## NbMoN in P3m1
r²SCAN results
bulk modulus K: 261 GPa

## CsCl-type TiFe
PBEsol results
bulk modulus K: 211 GPa

## Ag1 Ga2 Ti1 in I-4m2
PET-OMat-S (machine-learned potential) results
bulk modulus K: 92 GPa

## zinc blende aluminium phosphide
PBEsol results
bulk modulus K: 87 GPa
experiment: bulk modulus = 95 GPa